Task: estimate the rev-vdW-DF2 result for the band of the antisymmetric Si-O stretch of OH bonded to Si (mixed with the bend of OH bonded to Si; motion of the slab's own bonds; one mode per cell) at the reacting site after the step O-H* + SiMe3Cl → O-SiMe3* + HCl on a-SiO2 surface at a coverage of 4.1 OH/nm² (cell area 1.5 nm²) (remark: such values missed their lab check in r2SCAN+rVV10; one small patch, and a learned potential made the glass; the product may have lower forms).
Answer: harmonic frequency 1018 cm^-1